ZnFeSi2N4 (P2_1) / DFT-r2SCAN / magnetic moment 0.00 μB/atom